Compound	Space group	Case	Theory	Result
Co<sub>3</sub>LiC	#221	-	PET-OMat-S (machine-learned potential)	longitudinal speed of sound in a polycrystal 6.641 km/s; transverse speed of sound in a polycrystal 3.631 km/s; elastic Debye temperature 554.5 K
CoHfGe<sub>2</sub>Si<sub>2</sub>	#160	(11-20) plane strained biaxially by -2%	DFT (PBE)	density of states within about 0.2 eV of the Fermi level 0.277 states/eV per atom; energy relative to the unstrained cell 9.997 meV/atom; mean in-plane stress, positive in tension -4.897 GPa